Calculated properties

Formula	Symmetry	Method	Result
CaZn10In	Pmmm	r2SCAN	permittivity at 633 nm (ε1) -22; permittivity at 633 nm (ε2) 24
tetragonal NbAu4Zn	P4/mmm, tetragonal	r2SCAN	elastic constant (C11) 187 GPa; elastic constant (C12) 133 GPa; elastic constant (C13) 146 GPa; elastic constant (C33) 178 GPa; elastic constant (C44) 54.8 GPa; elastic constant (C66) 40.0 GPa